Calculated properties

## monoclinic intermetallic Mn3Pt5 (P2/m)
PET-OMat-S (machine-learned potential) results
E_form: -0.39 eV per atom

## C5H4N2O3S2 (P-1)
rVV10 results
E_form: -0.46 eV per atom

## HfTi4Te10 (P-3m1)
r2SCAN+rVV10 results
remark: doubtful: it includes the strain energy of another functional's geometry
E_form: -0.85 eV per atom

## Sr2ZrPt3Sb4 (P-4m2)
DFT (r2SCAN) results
E_form: -0.88 eV per atom

## tetragonal intermetallic BaLaPt (P4/nmm)
SOGGA results
E_form: -0.63 eV per atom

## tetragonal LiSrTeF (P4/nmm)
PBEsol+D3 results
E_form: -2.35 eV per atom

## trigonal zirconium carbide Zr6C (P-31m)
r2SCAN+SOC results
E_form: -0.27 eV per atom

## monoclinic calcium magnesium selenide CaMg5Se6 (C2/m)
PET-MAD-S 1.6 (machine-learned potential) results
E_form: -1.60 eV per atom